Calculated properties

At the hybrid DFT (HSE06) level, Cu₃TiO₄ in C2/m shows a theoretical electronic band gap of 2.1 eV. As measured, Cu3TiO4 (phase not stated) has an optical gap of 2.15 eV (powder, Tauc plot with exponent 1/2, UV-Vis DRS Tauc plot).

According to hybrid DFT (HSE06), CsRbAlF₆ in P3m1 has a theoretical electronic band gap of 0.8 eV.

According to hybrid DFT (HSE06), Ac₃Ru₂O₁₀ in C2/m has a theoretical electronic band gap of 0.9 eV.

According to hybrid DFT (HSE06), Rb₂Fe₂Cl₇ in C2/m has a theoretical electronic band gap of 1.2 eV.